First-principles data

crystal, symmetry, case, theory, remark, result, experimental value
wurtzite aluminum arsenide, -, Ti atom occupying an Al lattice site, DD-RSH-CAM, -, ε(1+/0) − E_v 0.39 eV; E_c − ε(1+/0) 2.14 eV; ε(0/1−) − E_v 1.60 eV; E_c − ε(0/1−) 0.94 eV, -
calcium selenate, I41/a, Ca self-interstitial, r2SCAN with HSE06 band edges, further charges may be stable, ε(2+/0) − E_v 3.34 eV; E_c − ε(2+/0) 2.44 eV, -
diamond cubic silicon, Fd-3m, Er on a lattice site, HSE, 4f levels left out, ε(1+/0) − E_v 0.33 eV; E_c − ε(1+/0) 0.81 eV; ε(0/1−) − E_v 0.52 eV; E_c − ε(0/1−) 0.62 eV, "Si (Fd-3m): defect level below the conduction band 170 meV (for Er, donor, Er-related defect, thermal activation energy of photocurrent, junction photocurrent spectroscopy)"
β-zirconium nitride bromide, -, vanadium atom occupying a Zr lattice site, DD-RSH-CAM, -, ε(1+/0) − E_v 1.07 eV; E_c − ε(1+/0) 1.83 eV, -
SrTiN2, P4/nmm, Ti-on-Sr antisite, DD-RSH-CAM, further charges may be stable, ε(2+/1+) − E_v 1.30 eV; E_c − ε(2+/1+) 1.03 eV, -
α-tin(II) sulfide, Pnma, S-on-Sn antisite, DD-RSH-CAM, -, ε(2+/0) − E_v 0.00 eV; E_c − ε(2+/0) 1.08 eV; ε(0/2−) − E_v 0.54 eV; E_c − ε(0/2−) 0.54 eV, -
Ga2GeTe, I-42d, Ge self-interstitial, HSE, -, ε(2+/0) − E_v 0.60 eV; E_c − ε(2+/0) 0.53 eV; ε(0/2−) − E_v 0.93 eV; E_c − ε(0/2−) 0.20 eV, -
Na2BeB2O5, C2/c, "N atom occupying an O lattice site, site 4e at 0 0.43 0.25", r2SCAN with HSE06 band edges, -, ε(0/1−) − E_v 3.33 eV; E_c − ε(0/1−) 3.43 eV, -